Simulation summary

1. Pd2CuSn4 (No. 166), +5.4% [0001]/[1-100] shear strain: r2SCAN+SOC N(E) within ~0.2 eV of E_F 0.352 states/eV per atom